DFT results

Formula & Symmetry & Case & Functional & Remark & ω$_{max}$(Γ) [cm^-1] \\
\hline
BaMgZrSe$_4$ & P4/nbm, tetragonal & +2.4% biaxial strain in (001), no Poisson relaxation & PET-OMat-S (machine-learned potential) & without LO-TO splitting & 319 \\